DFT results

Task: estimate the r²SCAN result for interstitial O diffusion in tungsten (path: the lowest for long-range travel) (remark: the same calculation in PBEsol missed its lab check).
Answer: lowest principal value of the elastic dipole difference, saddle point minus orientation-averaged ground state (positive = expansive) -10.0 eV, intermediate principal value of the saddle-point elastic dipole tensor relative to the orientation-averaged ground state (positive = expansive) -2.6 eV and largest principal value of the saddle-point elastic dipole tensor relative to the orientationally averaged ground-state dipole tensor (positive for lattice expansion) 9.2 eV